Formula  Symmetry  Case  Theory  Remark  Result
L12 Al3Sc Σ5 (210)[001] STGB containing Ta substituted for Al  -  0.89 solute atoms/nm²  DFT-r2SCAN  not checked against measurements  segregation energy from the same sort of site in bulk Al3Sc (negative if bound) at the most stable site -0.75 eV
H loss from cyclic CH(SiH2)CHCHCHCH* to cyclic CH(SiH)CHCHCHCH* and adsorbed H on Si-terminated NbSi2(10-12)  -  -  harmonic transition-state theory on r2SCAN+rVV10//rev-vdW-DF2  the same calculation in rev-vdW-DF2 missed its lab check on barriers  log10 of the forward rate constant in s⁻¹ at 200 °C 5.9; log10 of the forward rate constant in s⁻¹ at 300 °C 7.2; log10 of the forward rate constant in s⁻¹ at 400 °C 8.1; 300 °C reverse rate constant per site at unit coverages, log10(k/s⁻¹) 7.0
step in which adsorbed WHCl5 and adsorbed H react to give adsorbed WCl5 and adsorbed H2 on W(110)  -  -  rev-vdW-DF2  this method puts whole depositions too far uphill; a pose with a barely broken bond is lower  reaction energy at infinite separation of the adsorbed species -0.26 eV
amorphous Ga-Zn oxide (Ga:Zn = 2:1)  -  Ga atom (with a share of the trapped electrons; neighbours O at 1.89, 1.98 and 2.07 Å; nearest metal Ga at 2.64 Å; 1.42 Å from the defect) at an O vacancy (charge 0; the missing O was bonded to 3 Ga; nearest metals Ga at 1.4 Å, Ga at 1.6 Å, Ga at 2.3 Å, Zn at 3.2 Å and Ga at 3.3 Å)  DFT-r2SCAN  such values missed their lab check; a learned potential made the glass; the sign means little, as η is near 1  C_Q(⁷¹Ga) 29.8 MHz; EFG tensor asymmetry 0.98
nitrogen substituting for oxygen in amorphous indium gallium oxide with In:Ga = 2:1  -  at an O site originally bonded to Ga at 1.85 Å, In at 2.17 Å, In at 2.18 Å, Ga at 2.23 Å, Fermi level at the conduction band minimum, against ½N2 and ½O2  HISS  a learned potential made the glass; not checked against measurements, and a related check on crystals missed; one site in one model  formation energy of the defect in the +1 charge state 5.84 eV; formation energy of the defect in the -1 charge state 3.73 eV
alpha-quartz SiO2  P3_221  O monovacancy adjacent to a H interstitial defect, charge -1, C1 symmetry, local vibrational mode: the 2nd highest of 2, in a phonon gap  DFT-r2SCAN  -  angle between the c axis and the displacement of the defect H atom 30 deg
β-Si3N4  P63/m  Y on Si's site  G₀W₀@r2SCAN + r2SCAN relaxation energies  less sure for a partly filled d or f shell; the host's gap may be too narrow; not converged with the cell's size; not checked against measurements  acceptor ionization energy (0/-) 0.98 eV
amorphous oxide of In and Zn in the atomic ratio 5:1  -  In atom (bonded to 6 O; 2.71 Å from the defect) at interstitial H (charge -1; as a hydroxyl; nearest metals In at 2.5 Å, In at 2.6 Å, In at 2.6 Å, In at 2.7 Å and In at 3.0 Å)  HSE06 on r2SCAN geometries  such values missed their lab check, which had only other elements; a learned potential made the glass; it may ionize in a larger cell; metals trap two of the electrons, and in HSE06 such forms are almost never as stable as charge +1; includes a lasting rearrangement of the glass  ¹¹⁵In NQCC (C_Q) -336 MHz
single Al atom on S-deficient freestanding monolayer GaS, one S atom removed from the top surface  -  -  r2SCAN+rVV10  not checked against measurements; a lower state that displaces an atom of the sheet isn't counted  permeation barrier across the sheet, referenced to the lowest-energy site 2.08 eV
α-AlF3(01-12) with an added AlF3 monomer  -  ligand transfer F* + NbCl5 → Cl* + NbFCl4, which hands Cl to the added Al atom (originally bonded to 5 F), surface unit cell of 1.92 nm²  RPBE//r2SCAN+rVV10  not checked against measurements  adsorption energy of the reactant in the initial state, negative when bound -0.23 eV; reaction energy ΔE = E(separated products) − E(separated reactants) 0.04 eV; energy of reaction from the isolated reactants to the adsorbed products, without desorption -0.20 eV; E_des of the gaseous product 0.24 eV
clean (110) facet of Mo  -  inhibitor layer of aniline (bound by aniline → C6H6N* + ½ H2), 1.54 nm² surface unit cell  optB88-vdW//r2SCAN+rVV10  r2SCAN+rVV10 missed its lab check on layers' densities and losses  reaction energy per molecule for raising the grafting density from 0 to 0.7 nm⁻² -2.84 eV; reaction energy per molecule for raising the grafting density from 0.7 to 1.3 nm⁻² -2.42 eV; reaction energy per molecule for raising the grafting density from 1.3 to 2 nm⁻² -2.70 eV; reaction energy per molecule for raising the grafting density from 2 to 2.6 nm⁻² -2.32 eV
amorphous In-Ga-Zn oxide (In:Ga:Zn = 5:1:3)  -  Zn atom (neighbours O at 1.91, 1.96 and 1.97 Å; nearest metal Zn at 2.66 Å; 1.71 Å from the defect) at an O vacancy (charge +1; the missing O was bonded to 2 In and 2 Zn; nearest metals Zn at 1.7 Å, In at 2.1 Å, In at 2.2 Å, Zn at 2.9 Å and Zn at 3.4 Å)  LAK on r2SCAN geometries  not checked against measurements; a learned potential made the glass; the structure isn't a minimum in HSE06; it may ionize in a larger cell; the isotropic part lacks core polarization; this form is never the stable one in HSE06  zinc-67 isotropic hyperfine constant 177 MHz; smallest-magnitude ⁶⁷Zn A-tensor principal component 168 MHz; ⁶⁷Zn hyperfine coupling A_yy (intermediate-magnitude principal value) 169 MHz; principal ⁶⁷Zn hyperfine coupling constant of largest magnitude 193 MHz